{"formula": "Ca4TeSBr2", "sg": "P2/m", "xc": "PET-OMat-S (machine-learned potential)", "Debye temperature derived from elastic moduli [K]": 246.3}
{"formula": "Cs2Mg2PSb", "sg": "P4mm, #99", "xc": "DFT-PBEsol", "remark": "doubtful", "static k value": 12.8}
{"formula": "ScTiB4", "sg": "P6/mmm, #191", "case": "1:1 superlattice", "xc": "DFT (r2SCAN)", "N(E) within ~0.4 eV of EF [states/eV per atom]": 0.237, "ħω_p (directional average) [eV]": 5.345, "bare in-plane plasma frequency ωp,ab [eV]": 5.437, "c-axis unscreened plasma energy [eV]": 5.154, "orientation-averaged ρλ product [10⁻¹⁶ Ω m²]": 11.20, "resistivity–mean free path product in the basal plane [10⁻¹⁶ Ω m²]": 10.71}
{"formula": "FeCo4Pd", "sg": "P3m1", "xc": "hybrid DFT (HSE06)", "formation energy per atom [eV atom⁻¹]": -0.17}
{"formula": "InAlSe3", "sg": "Cc, #9", "xc": "DFT-PBEsol", "calculated Eg [eV]": 1.11}
{"formula": "CuPt-ordered Ga2PAs", "sg": "R3m, #160", "xc": "DFT-PBEsol", "average volume per atom [Å³/atom]": 21.4}
{"formula": "Sc2SnGeO7", "sg": "Cm, #8", "xc": "DFT-PBEsol", "static k value": 14.4}
{"formula": "Na3Ag3Sb2", "sg": "R-3m", "xc": "DFT-PBEsol", "average volume per atom [Å³/atom]": 25.0}